Calculated properties

Au5Ag2 (001) (C2/c), slab thickness = 7.5 Å by EAM (force field) => specific surface energy 1.17 J/m²
AgGaTe2 (R3m), (11-20) surface, 8.9 Å film by PET-MAD-S 1.6 (machine-learned potential) => specific surface energy 0.15 J/m²